Simulation summary

compound	system	theory	TS distance between the N and Ge atoms that become bonded [Å]	TS distance between the H and Ge atoms that become bonded [Å]	transition-state interatomic distance of the N–H bond broken in the reaction [Å]	lower bound on the imaginary vibrational wavenumber of the transition state [cm^-1]
unpassivated Ge(111)-2×2 surface with germanium adatoms	reaction NH3(g) → NH2* + H* (dissociative adsorption; NH2 goes to the Ge adatom and H to the Ge rest atom) at an adatom and the nearest rest atom (bare Ge and bare Ge), surface cell area 1.66 nm²	r2SCAN+rVV10	1.97	1.70	1.53	957